compound  space group  case  experiment  functional  remark  net magnetic moment [μB/atom]
MnAu2Al  Fm-3m, #225  (110) surface plane, 6.8 Å film  -  PBE  -  1.1
Fe3Co2Ni  Cmmm, #65  (010) surface plane, 17.5 Å film  -  PBE  -  2.1
MnNiAl  P63/mmc, #194  (11-20) surface plane, 4.1 Å film  -  LDA  -  1.2
iron palladium  R-3m, #166  (11-20) surface plane, 5.3 Å film  -  PBEsol  -  1.7
VFe2Co  P4/mmm  (110) surface, 8.1 Å film  -  PBEsol  doubtful  1.1
Fe4Co  I4/mmm  (001) surface, 21.1 Å film  -  WC  -  2.3
CoAl2  P-3m1, #164  (11-20) surface plane, 5.5 Å film  -  PBEsol  -  0.3
Mn3Cu3Sn2  Amm2, #38  -  -  r2SCAN  -  1.3
MoCoB  P-62m, #189  -  -  PBE  -  0.1
FeTaN2  P-6m2, #187  (11-20) surface plane, 4.4 Å film  -  PBE  -  0.6
MnCoSi  Pnma, #62  -  -  LDA  -  0.7
IrCo  R-3m, #166  (11-20) surface plane, 8.0 Å film  -  PBE  not the ground state  0.9
NiFe  -  thin (110)-oriented layer, about 9 Å thick ({100} on the underlying cubic axes), with Ru for the outermost Fe  -  PBEsol  -  1.5
Co  Fd-3m  -  Co (P63/mmc): saturation moment per atom = 1.72 μB (extrapolated to 0 K)  PBE  -  1.7
YMnAl  P4/nmm, #129  (100) surface plane, 10.5 Å film  -  LDA  -  0.8
MnNi2Pd3Ge3  Amm2  -  -  AM05  -  0.4